DFT results

Sc2CsRbS4 (P-6m2, No. 187) / DFT-HSE06 / calculated smallest direct gap 3.610 eV
SnAlY (P-6m2, No. 187) / vdW-DF3-opt1 / calculated bandgap energy 0.00 eV
AgAuGa2Se4 (P2/m) / DFT-r2SCAN / volume 31.0 Å³ per atom
HgZnPt2Hf2 (P-1, No. 2) / DFT-r2SCAN (remark: doubtful: the cell and its end members may not have kept one structure) / mixing enthalpy with respect to Cmcm HfPtZn and Cmcm HfPtHg -11.80 meV/atom
Zn2HgCdSe3Te (P1, No. 1) / PBE0 / modulus of rigidity (Hill average) 21.31 GPa / VRH-averaged elastic modulus E 56.39 GPa / highest Gamma-point phonon wavenumber of the calculated cell 206.7 cm^-1 / mixing enthalpy with respect to C2 Cd2Zn2Se3Te and C2 Hg2Zn2Se3Te 0.220 meV/atom / Poisson's ratio from the Hill-averaged bulk and shear moduli 0.323 / isotropic aggregate VP 3.643 km s⁻¹
BiRhYLi (F-43m, No. 216) / DFT-r2SCAN (remark: doubtful: the gap is so narrow that the bands may be inverted) / harmonic average of the effective mass of holes over crystal directions 0.202 m_e
As3BN4 (P-43m) / DFT-r2SCAN / volume 11.8 Å³ per atom
Co4V4SiGe3 (P-43m, No. 215) / DFT-PBEsol / modulus of rigidity (Hill average) 99.65 GPa / VRH-averaged elastic modulus E 256.3 GPa / highest Gamma-point phonon wavenumber of the calculated cell 384.3 cm^-1 / mixing enthalpy with respect to F-43m VCoGe and F-43m VCoSi 0.334 meV/atom / Poisson's ratio from the Hill-averaged bulk and shear moduli 0.286 / isotropic aggregate VP 6.827 km s⁻¹
Ti2IrCu5 (C222) / DFT-r2SCAN / intrinsic resistivity at 300 K 34.0 μΩ cm
Co4CaSrGe4 (Cmmm, No. 65) / r2SCAN+rVV10 / E_form -0.39 eV/atom
Sc2GeMoO8 (I-4, No. 82) / DFT-HSE06 / E_form -2.62 eV/atom
Sn6S5Te (C2/m, No. 12) / DFT-HSE06 / calculated bandgap energy 0.00 eV
BiAgNa2 (Cmcm, No. 63) / DFT-HSE06 / calculated smallest direct gap 1.004 eV / harmonic average of the effective mass of holes over crystal directions 0.380 m_e
Al4InSbAs4 (R3m, No. 160), +1% biaxial strain in the (11-20) plane / DFT-r2SCAN / E_strained − E_unstrained 2.197 meV/atom / average in-plane stress (tensile positive) 1.382 GPa
GaAlLi2S3Se (P1, No. 1) / DFT-HSE06 (remark: doubtful: it includes the strain energy of another functional's geometry) / mixing enthalpy with respect to C2 Li2Ga2S3Se and C2 Li2Al2S3Se 0.579 meV/atom
In3BP4 (Amm2, No. 38) / DFT-r2SCAN / E_form -0.10 eV/atom
Be2Li3NaTe3S (Cm, No. 8) / DFT-HSE06 / E_form -0.90 eV/atom
MnZn3Te4 (P-42m) / DFT-r2SCAN / volume 29.3 Å³ per atom
GaZn2YMg (I-4m2, No. 119) / OFR2 / E_form -0.37 eV/atom
Ir2LaBaGe2 (P4mm, No. 99) / BEEF-vdW / electronic DOS in a window of about ±0.2 eV centered on the Fermi energy 0.587 states/eV per atom
Lu10CuAu (I4/mmm) / DFT-HSE06 / volume 27.9 Å³ per atom
AlTi2N MAX phase, +2.25% shear strain between [0001] and [11-20] / DFT-HSE06 / calculated bandgap energy 0.00 eV [experimental value: unstrained AlTi2N (MAX phase, P63/mmc): band gap 0 eV (a metal, no gap)]
AlCoMnTa (F-43m, No. 216), at 1.5 GPa / DFT-r2SCAN / lattice parameter a 5.888 Å / ρ_calc 10.47 g/cm3 / ⟨dNN⟩ 2.549 Å / minimum first-shell distance around Co 2.549 Å / longest center-to-vertex distance in the Co coordination polyhedron 2.549 Å / (V − V0)/V0 -0.646 %
AlGa2Sb3 (I-4m2, No. 119), +1.2% uniaxial strain along [100] / DFT-r2SCAN / lowest zone-center optical phonon frequency (negative if imaginary) 54.31 cm^-1 / average lattice thermal conductivity at room temperature 37.38 W/m·K / lattice thermal conductivity κ⊥ (normal to c) at room temperature 39.74 W/m·K / average lattice thermal conductivity of the isotopically pure crystal at room temperature 38.15 W/m·K
AgCd2InS4 (I-42m), at 6 GPa / GW (G₀W₀@HSE06) / calculated bandgap energy 2.11 eV
Mo2VTa2 (R-3m, No. 166) / HISS / calculated bandgap energy 0.00 eV
GaPdZrMg (F-43m, No. 216) / DFT-PBEsol / volume 17.3 Å³ per atom
IrFe4 (I4/m, No. 87) / SevenNet-0 (machine-learned potential) / bulk elastic modulus 167 GPa
NbHf2CN (R3m, No. 160) / DFT-r2SCAN / volume 13.7 Å³ per atom
RuLaAsO (P4/nmm, No. 129) / PBEsol+U+SOC / electronic DOS in a window of about ±0.2 eV centered on the Fermi energy 0.269 states/eV per atom
TlScK2I6 (R3, No. 146) / DFT-r2SCAN (remark: without LO-TO splitting) / maximum zone-center phonon frequency (no LO-TO splitting) 188 cm^-1
SnFeAg2S4 (Fmm2, No. 42) / DFT-r2SCAN / maximum local spin moment 3.363 μ_B